First-principles data

(010)-oriented orthorhombic Y4ZnGa3 surface (Imm2), t_film = 10.7 Å by HISS (remark: doubtful: it includes the strain energy of another functional's geometry) → surface energy per unit area 1.41 J/m2
tetragonal DyNi2Ge2 (I4/mmm), Si substituting for Ge, 25% Si-doped by PBEsol+DMFT → largest paramagnetic-state d-shell local moment at long times 0.072 μB, highest instantaneous on-site magnetic moment of the d electrons 0.984 μB
cubic CaLaAuCu (F-43m) by HSE03 → density of states within about 0.4 eV of the Fermi energy 0.595 states/eV per atom
tetragonal LuPb2 (I4/mmm) by vdW-DF2 → density of states within about 0.2 eV of the Fermi energy 0.966 states/eV per atom, average Fermi velocity 5.700 10⁵ m/s
BaAu2In (R-3m), Sr substituting for Ba, 1 in 8 by PET-OMAD-S (machine-learned potential) → ΔE_sub -0.03 eV
(11-20)-oriented rhombohedral V2RhC surface (R3m), t_film = 7.1 Å by PBEsol → workfunction 4.10 eV
Li3Ag2Cu (Amm2) by PET-MAD-S 1.6 (machine-learned potential) → K0 47 GPa
GdVO3 (Pnma), (100) surface, 11.2 Å film by HSE06 (remark: not the ground state; doubtful) → calculated bandgap 2.08 eV
In2Ga2Se3Te, neutral Ga-site vacancy (next to 1 In, 1 Se and 2 Te) in a sheet, supercell size: 32 atoms by r2SCAN (remark: doubtful) → workfunction 5.90 eV
triclinic Ta3Mo (P-1), neutral Ta-on-Mo antisite, 32-atom cell, Ta-rich growth conditions by PBEsol → E_f -0.02 eV
(110)-oriented cubic RhPdZnGa surface (F-43m), t_film = 8.5 Å by HSE06 → workfunction 4.76 eV
Al9Ni4Pt2 (R3) by PBEsol → density of states within about 0.4 eV of the Fermi energy 0.255 states/eV per atom, arithmetic mean of the Voigt and Reuss shear moduli 86.75 GPa, polycrystalline Young's modulus (Hill) 217.9 GPa, highest zone-center phonon frequency of the computed cell 426.2 cm^-1, energy relative to the composition-weighted average of Al3Ni2 and Al3Pt2 in their P-3m1 forms 13.29 meV per atom, Poisson's ratio (Voigt–Reuss–Hill average) 0.256